DFT results

| compound | space group | theory | lifetime of electrons at 2 eV by G0W0 [fs] | inelastic mean free path of electrons at 2 eV by G0W0 [nm] | inelastic mean free path of electrons at 5 eV by G0W0 [nm] | lifetime of holes at 2 eV by G0W0 [fs] | inelastic mean free path of holes at 2 eV by G0W0 [nm] |
|---|---|---|---|---|---|---|---|
| MgGaAl<sub>2</sub> | P4/mmm | G₀W₀@r2SCAN | 11.7 | 17.1 | 3.7 | 10.4 | 13.4 |